| Crystal | Symmetry | Method | Mass density [g/cm3] | Signed distance to the hull of all other phases (positive above) [meV atom⁻¹] | Crystal binding energy relative to isolated atoms [eV/atom] | DOS at the Fermi level [per eV per atom] |
|---|---|---|---|---|---|---|
| HgNbS2 | P-6m2 | r²SCAN+rVV10 | 7.01 | 30 | 4.33 | 0.50 |